{"compound": "YHBr2", "space_group": "No. 194", "method": "LDA", "remark": "without LO-TO splitting", "highest optical phonon frequency at Γ [1/cm]": 1198}